DFT results

Formula, System, Theory, Remark, Total Bader charge Q of the gas-derived atoms in the TS structure [e]
fluorinated rutile GeO2(110) slab with a terminal F density of 5.6 nm⁻² and a bridging F density of 5.6 nm⁻², "etch step *GeF + HF(g) → *GeF-F + H (on 1 O) (HF splitting its H-F bond), periodic slab with a lateral area of 1.07 nm²", r2SCAN+rVV10, other bonds change too; sensitive to the slab's thickness; charges from the smooth valence density, 0.01